First-principles data

With HISS, we obtain for a complex of Ba replacing Hf and Ta replacing Hf (BaHf–TaHf) in monoclinic hafnium oxide (net spin 0 μB at charge +1 and 1 μB at charge 0) (remark: a lower electronic state was found; one charge is never the lowest (negative U); such values missed their lab check) a relaxation energy in charge state +1, from the equilibrium geometry of charge state 0 of 2.79 eV, a Huang–Rhys factor S for relaxation in charge state +1 from the geometry of charge state 0 of 52, an energy of the effective phonon mode at charge +1, 1D configuration coordinate for the +1/0 transition of 52 meV, a relaxation energy in charge state 0, from the equilibrium geometry of charge state +1 of 4.41 eV, a Huang–Rhys factor S for relaxation in charge state 0 from the geometry of charge state +1 of 130 and an energy of the effective phonon mode at charge 0, 1D configuration coordinate for the +1/0 transition of 33 meV.

Calculations on the C self-interstitial (Cᵢ) in zinc-blende silicon carbide (net spin 0 μB at charge +2 and 1 μB at charge +1) with HISS (remark: such values missed their lab check) yield a relaxation energy in charge state +2, from the equilibrium geometry of charge state +1 of 0.61 eV, a Huang–Rhys factor S for relaxation in charge state +2 from the geometry of charge state +1 of 9.3, an energy of the effective phonon mode at charge +2, 1D configuration coordinate for the +2/+1 transition of 62 meV, a relaxation energy in charge state +1, from the equilibrium geometry of charge state +2 of 0.61 eV, a Huang–Rhys factor S for relaxation in charge state +1 from the geometry of charge state +2 of 8.9 and an energy of the effective phonon mode at charge +1, 1D configuration coordinate for the +2/+1 transition of 64 meV.